Calculated properties

With a collision-limit estimate on ωB97M(2)//PBE0-D3(BJ), we obtain for the gas-phase reaction ReCp(vtms)(CO)2 → ReCp(vtms)(CO) + CO (vtms: vinyltrimethylsilane) (remark: not checked against measurements) a log10 of an upper bound on the high-pressure rate constant in s⁻¹ at 200 °C of -5.8, a log10 of an upper bound on the high-pressure rate constant in s⁻¹ at 300 °C of -1.7 and a log10 of an upper bound on the high-pressure rate constant in s⁻¹ at 400 °C of 1.1.
With HSE06 on r2SCAN geometries, we obtain for H interstitial at the (111) coherent twin boundary in cubic SeZn (space group F-43m, #216) (rotation twin, q = +1) (remark: not checked against measurements) a minimum segregation energy over sites in the planar fault, for the side of the polar fault on which the defect has the lower energy, negative if bound to the fault of -0.010 eV and a dopant segregation energy at the most favorable site near the fault, taken from the side of the polar fault with the lower dopant energy, negative values meaning segregation is favored of -0.047 eV.